Computed values

| compound | space group | method | result |
|---|---|---|---|
| KTl2VO4 | Pmn21 | r2SCAN+rVV10 shifted to the HSE06 gap | refractive index at 589 nm (along a) 2.20; refractive index at 589 nm (along b) 2.19; refractive index at 589 nm (along c) 2.25 |
| indium titanate | Cmcm, no. 63 | r2SCAN shifted to the HSE06 gap | refractive index at 589 nm (along a) 2.05; refractive index at 589 nm (along b) 2.10; refractive index at 589 nm (along c) 2.11 |
| Cd2K2O3 | P21/c, no. 14 | r2SCAN shifted to the HSE06 gap | refractive index at 589 nm (nearly perpendicular to the ab plane) 2.16; refractive index at 589 nm (along b) 2.26; refractive index at 589 nm (at 5° from a) 2.27 |
| GdNaPo2 | R-3m, no. 166 | r2SCAN+rVV10 shifted to the HSE06 gap | refractive index at 589 nm (across c) 3.71; refractive index at 589 nm (along c) 3.15 |
| Ni5Te2O12 | C2 | r2SCAN+U shifted to the HSE06 gap | refractive index at 589 nm (at 31° from c) 2.37; refractive index at 589 nm (at 18° from a) 2.52; refractive index at 589 nm (along b) 2.58 |
| AcNaO8Te2 | I-4, no. 82 | r2SCAN shifted to the HSE06 gap | refractive index at 589 nm (across c) 1.89; refractive index at 589 nm (along c) 1.87 |
| AuCaTe3Y | Cmcm, no. 63 | r2SCAN+rVV10 shifted to the HSE06 gap | refractive index at 589 nm (along a) 3.44; refractive index at 589 nm (along b) 3.76; refractive index at 589 nm (along c) 3.72 |
| Br4Cl2Li3Sc | C2, no. 5 | r2SCAN shifted to the HSE06 gap | refractive index at 589 nm (at 29° from c) 1.82; refractive index at 589 nm (at 49° from a) 1.87; refractive index at 589 nm (along b) 1.89 |